| compound | space group | system | measured | functional | remark | result |
|---|---|---|---|---|---|---|
| L10 NiCu | - | - | - | PBEsol | - | avg. Fermi velocity v_F 2.929 10⁵ m/s; direction-averaged Drude plasma frequency 5.841 eV; free-carrier plasma energy in the ab plane 6.106 eV; c-axis Drude plasma frequency 5.271 eV; directionally averaged resistivity–mean free path product 6.636 10⁻¹⁶ Ω m²; in-plane ρ_0 × λ (⊥ c) 5.887 10⁻¹⁶ Ω m² |
| Ba2PbHfO6 | P4/mmm, No. 123 | - | - | PBE | - | formation energy -2.5 eV/atom |
| NiAs-type chromium monotelluride | P6_3/mmc, No. 194 | - | saturation moment per atom = 1.2 μB | r2SCAN | not the ground state | total magnetic moment per atom 0.0 Bohr magnetons per atom |
| GdLuO3 | P3m1, No. 156 | - | - | r2SCAN | - | largest local magnetic moment (spin contribution) 6.746 μ_B |
| Cs2AgYCl6 | P4/mmm, No. 123 | - | - | HSE06 | - | calculated smallest valence-to-conduction band gap at the same k-point 3.807 eV |
| HfTi3 | P4/mmm | +6.75% shear strain between [110] and [001] | - | r2SCAN | - | wavenumber of the lowest-lying optical phonon at the Brillouin zone centre (negative if imaginary) 102.0 1/cm |
| Nd2VCrO6 | P4/mmm | - | - | SevenNet-l3i5 (machine-learned potential) | - | cell volume per atom 12 Å3/atom |
| HfZr2TiO8 | I-42m, No. 121 | uniaxial strain ∥ [001]: -1.6% | - | PBE | - | a 5.078 Å; unit cell dimension c 10.37 Å; density ρ 6.668 g/cm^3; avg. NN distance r_NN 1.991 Å; shortest bond length from Ti to its first coordination sphere 1.861 Å; longest Ti bond length in the first coordination shell 1.861 Å |